Formula, Space group, Theory, Result, expt.
Hg3ZnTe4, Cmmm, DFT-PBEsol, density of states within about 0.2 eV of the Fermi level 0.502 states/eV per atom, -
PbSrTi2O6, Fm-3m, MACE-MPA-0+D3(BJ) (machine-learned potential), shear modulus (Hill average) 102.7 GPa; Young's modulus (Hill average) 259.4 GPa; elastic constant C11 314.0 GPa; elastic constant C12 116.1 GPa; elastic constant C44 105.3 GPa; Poisson's ratio (Hill average) 0.263, -
beta-Sn3N4, P63/m, PET-OMat-S (machine-learned potential), elastic constant C44 20.20 GPa; Poisson's ratio (Hill average) 0.376; Vickers hardness (empirical estimate) 4.478 GPa; longitudinal speed of sound in a polycrystal 5.113 km/s; transverse speed of sound in a polycrystal 2.280 km/s; elastic Debye temperature 297.1 K, "Sn3N4 (γ, spinel, Fd-3m): Vickers hardness 11 GPa"
wurtzite GaAs, -, PBE+D3(BJ), calculated smallest direct gap 0.393 eV, "GaAs (zincblende, F-43m): band gap 1.42 eV (298 K)"